{"formula": "CsNiFeF6", "sg": "P-4m2", "xc": "r²SCAN+U", "total magnetic moment per atom [μB/atom]": 0.0}
{"formula": "W2Be10C7", "sg": "R-3m", "xc": "r²SCAN+rVV10", "V/N [Å3/atom]": 7}
{"formula": "K2PbO3 (potassium plumbate)", "sg": "Cmc21", "xc": "DD-RSH-CAM with spin-orbit coupling", "calculated lowest direct band-to-band transition energy minus band gap in DD-RSH-CAM [eV]": 0.00}
{"formula": "Li3PrBi2", "sg": "P-3m1", "xc": "DFT-r2SCAN", "theoretical density [g/cm3]": 6.68, "formation energy ΔE_cp relative to the most competing phases [meV atom⁻¹]": -25, "D(E_F) [per eV per atom]": 0.02}